Calculated properties

Formula  Symmetry  System  Method  Remark  Result
AlCr$_{4}$Mo  F$\bar{4}$3m, cubic  uniaxial strain ε = +0.75% along [110]  PBEsol  -  density of states within about 0.2 eV of the Fermi level 0.626 states/eV per atom; energy relative to the unstrained cell 0.631 meV/atom; uniaxial stress, positive in tension 2.095 GPa
GeMn$_{2}$V  P4/mmm, tetragonal  biaxially strained by +2.4% in the (100) plane  LDA  -  density of states within about 0.2 eV of the Fermi level 0.874 states/eV per atom; mean Fermi velocity 2.235 10⁵ m/s; spin polarisation near the Fermi level -57.45 %; largest spin moment on one atom 0.610 μB
AgO$_{2}$Sb  R$\bar{3}$m, rhombohedral  -  MS0  -  density of states within about 0.2 eV of the Fermi level 0.726 states/eV per atom; mean Fermi velocity 3.108 10⁵ m/s
CoIn$_{5}$Y  P4/mmm, tetragonal  ε = +2.4% along [001], all other strain components zero  SCAN  -  density of states within about 0.2 eV of the Fermi level 0.346 states/eV per atom
MgPt4Zn3  I4/mmm  +2.4% biaxial strain in the (100) plane  r2SCAN  -  density of states within about 0.2 eV of the Fermi level 0.228 states/eV per atom; energy relative to the unstrained cell 10.42 meV/atom; mean in-plane stress, positive in tension 4.589 GPa
CoFeMn$_{2}$N$_{4}$  I$\bar{4}$, tetragonal  -  BEEF-vdW  -  density of states within about 0.2 eV of the Fermi level 0.835 states/eV per atom
B2 RhAl  Pm-3m  +1.5% biaxial strain in the (001) plane, other dimensions held  AM05  -  density of states within about 0.2 eV of the Fermi level 0.335 states/eV per atom; mean Fermi velocity 4.991 10⁵ m/s; energy relative to the unstrained cell 8.586 meV/atom; mean in-plane stress, positive in tension 6.890 GPa
InNTi$_{2}$  R$\bar{3}$m, rhombohedral  -  PBEsol+SOC  -  density of states within about 0.2 eV of the Fermi level 0.612 states/eV per atom
Sb$_{5}$ScY$_{4}$  I4/m, tetragonal  -  PBEsol  -  density of states within about 0.2 eV of the Fermi level 0.163 states/eV per atom
AsS$_{4}$Sc$_{4}$  I4/m, tetragonal  -  revTPSS  -  density of states within about 0.2 eV of the Fermi level 0.281 states/eV per atom
delta′-NNb  -  -  rev-vdW-DF2  -  density of states within about 0.2 eV of the Fermi level 0.204 states/eV per atom; mean Fermi velocity 4.401 10⁵ m/s
C$_{3}$Ta$_{2}$Zr  I4/mmm, tetragonal  uniaxial strain ε = +1.2% along [100]  PBEsol  -  density of states within about 0.2 eV of the Fermi level 0.300 states/eV per atom; energy relative to the unstrained cell 2.351 meV/atom; uniaxial stress, positive in tension 5.321 GPa
Tl2Pd3Se4  Fmmm  on the lattice of Tl2Ni3Se4  PBEsol  -  density of states within about 0.2 eV of the Fermi level 0.210 states/eV per atom
S$_{2}$Te$_{4}$Ti$_{3}$  P3m1, trigonal  -  rev-vdW-DF2  -  density of states within about 0.2 eV of the Fermi level 0.486 states/eV per atom
HfNi$_{4}$S$_{4}$  I$\bar{4}$2m, tetragonal  -  MS0  -  density of states within about 0.2 eV of the Fermi level 0.849 states/eV per atom
MoNb$_{2}$O$_{6}$Ti  R3, rhombohedral  at the lattice parameters of TiV$_{2}$MoO$_{6}$  PBEsol  -  density of states within about 0.2 eV of the Fermi level 0.493 states/eV per atom; spin polarisation near the Fermi level 7.16 %; largest spin moment on one atom 0.612 μB
Mo$_{2}$V  P$\bar{3}$m1, trigonal  -  HSE06  -  density of states within about 0.2 eV of the Fermi level 0.450 states/eV per atom; mean Fermi velocity 7.401 10⁵ m/s
AsBa$_{2}$GeSb  P2$_{1}$/m, monoclinic  -  LDA  doubtful  density of states within about 0.2 eV of the Fermi level 0.139 states/eV per atom
BGa$_{3}$InSb$_{5}$  R3m, rhombohedral  -  SCAN  -  density of states within about 0.2 eV of the Fermi level 0.058 states/eV per atom
BaLaPt  P4/nmm, tetragonal  -  WC  doubtful  density of states within about 0.2 eV of the Fermi level 1.010 states/eV per atom
C$_{5}$HfTi$_{4}$  R$\bar{3}$m, rhombohedral  -  HSE06  -  density of states within about 0.2 eV of the Fermi level 0.097 states/eV per atom
S$_{6}$SnWZr  Cm, monoclinic  -  r2SCAN+D3(BJ)  doubtful  density of states within about 0.2 eV of the Fermi level 0.344 states/eV per atom
Co$_{3}$Pt$_{2}$  P$\bar{3}$m1, trigonal  biaxially strained by +0.75% in the (0001) plane  PBEsol  doubtful  density of states within about 0.2 eV of the Fermi level 0.999 states/eV per atom; spin polarisation near the Fermi level -37.56 %; largest spin moment on one atom 1.872 μB; energy relative to the unstrained cell 2.335 meV/atom
Se$_{6}$SnTi$_{2}$  P$\bar{3}$1m, trigonal  P = 1 GPa  r2SCAN+D3(BJ)  -  density of states within about 0.2 eV of the Fermi level 0.216 states/eV per atom